SevenNet-l3i5 (machine-learned potential) gives Cs2RhF6 [P-3m1] an E_f of -2.26 eV per atom.

PBEsol predicts that Cu8Sn [I4/mmm] has a calculated energy band gap of 0.00 eV.

SCAN gives tetragonal Ba₂LiAg₃Sn₄ [P4̄m2, no. 115] an E_f of -0.48 eV per atom.

MACE-MPA-0 (machine-learned potential) predicts that trigonal Au₂Pt₇ [P3̄1m, no. 162] has a K_0 of 219 GPa.

TM gives rhombohedral CaNiSi₂ [R3̄m, no. 166] a volume of 17.0 Å³ per atom.

HISS gives monoclinic ordered SrMg₀.₂₅Zn₀.₇₅Ge [C2/c, no. 15] (remark: doubtful: it includes the strain energy of another functional's geometry) an energy relative to the Imm2 ordering of -1.277 meV/atom.

BLYP predicts that orthorhombic BaNi₂Si [Pmmn, no. 59] has an electronic density of states near the Fermi level (within about 0.2 eV) of 0.490 states/eV per atom.

EAM (force field) predicts that orthorhombic CoNi₄Cu₃ [Cmm2, no. 35] has a volume of 11.3 Å³ per atom.

vdW-DF2 gives monoclinic ordered In₀.₂₅Al₀.₃₇₅Ga₀.₃₇₅P₀.₇₅Sb₀.₂₅ [Cm, no. 8] a calculated energy band gap of 0.00 eV.

HSE06 gives trigonal Bi₆SeTe₈ [P3m1, no. 156] a calculated energy band gap of 0.74 eV.

HLE17 gives YbTaO4 [I41/amd] (remark: 4f levels left out) a calculated energy band gap of 4.82 eV.

PET-OMAD-S (machine-learned potential) predicts that Ti2MoWAg6Al6 [Fmmm] (+2.4% uniaxial strain along [010]) (remark: doubtful: it relaxed to a cell whose proportions differ from the given one's by over 8%) has a volume of 16.1 Å³ per atom.

r²SCAN+D3(BJ) gives triclinic C₁₆H₄Cl₄P₄ [P1̄, no. 2] an E_f of 0.13 eV per atom.

BEEF-vdW gives rhombohedral Pd₄Ni [R3̄m, no. 166] (spins alternating (0001) planes) a calculated energy band gap of 0.00 eV.

HSE06 predicts that Ruddlesden-Popper Ba2SnO4 [I4/mmm] (-1% uniaxial strain along [110]) has an onset energy of strong light absorption (abs. coeff. 10/μm) of 5.436 eV, a reflectance (589 nm) of 9.950 %, an optical constant n at 589 nm of 1.922, an extinction coefficient κ (λ = 589 nm) of 0.000, an optical constant n at 193 nm of 2.329 and an extinction coefficient κ (λ = 193 nm) of 0.356.

PBEsol gives rhombohedral Mn₂S₃ [R3̄c, no. 167] a volume of 14.5 Å³ per atom.

SevenNet-0 (machine-learned potential) gives tetragonal YCr₄C₄ [I4/m, no. 87] a minimum optical phonon frequency ω_min at the Γ point (imaginary modes negative) of 142.1 cm⁻¹.

HSE06+D3 gives HfSnS4 [C2/m] (+3% biaxial strain in the (100) plane, other dimensions held) a calculated direct band gap of 1.369 eV, an energy difference ΔE with respect to the unstrained lattice of 19.09 meV/atom and an average in-plane stress (tensile positive) of 4.211 GPa.

HSE06 gives rhombohedral NiMn₂TiO₆ [R3, no. 146] a calculated energy band gap of 2.15 eV.

HSE12s gives tetragonal CdGe₄Se₅ [I4/mmm, no. 139] a volume of 22.3 Å³ per atom.

evGW@r²SCAN predicts that baddeleyite-type TiO2 [P21/c] has a calculated direct band gap of 4.516 eV. In experiments on TiO2 (anatase, I41/amd), the smallest direct gap is 3.5 eV.

WC gives hexagonal Hf₃Zr₃PdSb₂ [P6̄2m, no. 189] (+3% biaxial strain in the (0001) plane) an electronic density of states near the Fermi level (within about 0.2 eV) of 0.575 states/eV per atom.

PBEsol predicts that 21H-SiC [P3m1, no. 156] (+3% biaxial strain in the (0001) plane) has a minimum optical phonon frequency ω_min at the Γ point (imaginary modes negative) of 44.02 cm⁻¹, an average ε_∞ of 7.336, a static refractive index n(0) averaged over directions of 2.709 and a birefringence (n_e − n_o) of -0.013. Experiment gives unstrained SiC (phase not stated) an electronic permittivity of 6.7 (table mostly at 300 K), a refractive index of 2.65 (visible) and a size of the birefringence of 0.043 (visible).

HSEsol predicts that SrY2S3 [Immm] has a calculated energy band gap of 0.00 eV.

HSE06 gives orthorhombic Nb₂Se₅ [Pmma, no. 51] a calculated energy band gap of 0.00 eV.

r²SCAN+SOC predicts that PtV2S6 [C2/m] (at 6 GPa) has an electronic density of states near the Fermi level (within about 0.2 eV) of 0.171 states/eV per atom.

r²SCAN gives Fe5B2Si [I4/mcm] (at 6 GPa) an electronic density of states near the Fermi level (within about 0.4 eV) of 0.572 states/eV per atom, a spin polarisation in the vicinity of the Fermi level of -39.46 % and a maximum local spin moment of 2.434 Bohr magnetons.

SG4 predicts that monoclinic C₃H₆CrN₂O₆ [P2₁/m, no. 11] (-1.5% biaxial strain in the (001) plane) (remark: doubtful) has a hole effective mass m_h* harmonically averaged over directions of 4.947 m_0.

MS0 predicts that orthorhombic FePSe [Immm, no. 71] has an electronic density of states near the Fermi level (within about 0.2 eV) of 0.539 states/eV per atom, a spin polarisation in the vicinity of the Fermi level of -20.56 % and a maximum local spin moment of 1.437 Bohr magnetons.

LDA gives orthorhombic MoCo₅PtAl [Amm2, no. 38] (remark: doubtful: it includes the strain energy of another functional's geometry) an E_f of -0.17 eV per atom.

PBEsol+SOC predicts that tetragonal TiCoNi₂Ge₂ [P4mm, no. 99] has a magnetic moment of 0.33 μB per atom.

r²SCAN+rVV10 predicts that monoclinic FeCo₃Ru₄Ni₆ [Pm, no. 6] has a magnetic moment of 0.95 μB per atom.